Simulation summary

Al2GeSe (I-42d) by r2SCAN -> electronic dielectric permittivity εel (r2SCAN meta-GGA) 9.22
CuZn2GaTe4 (I-42m) by r2SCAN -> electronic dielectric permittivity εel (r2SCAN meta-GGA) 9.43
BaSrMgWO6 (P4/nmm) by r2SCAN -> electronic dielectric permittivity εel (r2SCAN meta-GGA) 4.15
Li5TaO5 (C2/m) by r2SCAN -> electronic dielectric permittivity εel (r2SCAN meta-GGA) 3.39
Li6Sn2O7 (P-1) by r2SCAN -> electronic dielectric permittivity εel (r2SCAN meta-GGA) 3.18
BaAl4Se7 (Pc) by r2SCAN -> electronic dielectric permittivity εel (r2SCAN meta-GGA) 5.15
K2HgGeTe4 (I-42m) by r2SCAN -> electronic dielectric permittivity εel (r2SCAN meta-GGA) 8.22
Ba2AlSbS5 (Pnma) by r2SCAN -> electronic dielectric permittivity εel (r2SCAN meta-GGA) 5.22
BiInTe (Pnma) by r2SCAN -> electronic dielectric permittivity εel (r2SCAN meta-GGA) 14.46
Mg3BN3 (P4/mmm) by r2SCAN -> electronic dielectric permittivity εel (r2SCAN meta-GGA) 4.64
Cu2In2Se3S (C2) by r2SCAN -> electronic dielectric permittivity εel (r2SCAN meta-GGA) 11.80
SrZrO3 (Pnma) by r2SCAN -> electronic dielectric permittivity εel (r2SCAN meta-GGA) 4.25